First-principles data

A carbon atom occupying a nitrogen lattice site adjacent to a carbon atom occupying a nitrogen lattice site in c-BN (charge -1, spin 1/2, about C2v symmetry, nucleus: B with 4 N at 1.56 to 1.57 Å, 3.97 Å from the atom with the most spin, mean of 2 alike) was studied in DD-PBE0 on HSE06 geometries, where its isotropic hyperfine parameter a for ¹¹B equals 2.73 MHz, its A_dip(¹¹B) (A∥ = A_iso + 2A_dip) equals 0.98 MHz, its nuclear quadrupole coupling constant of ¹¹B equals -0.09 MHz and its Voronoi atomic spin population ρ equals 0.006 electrons.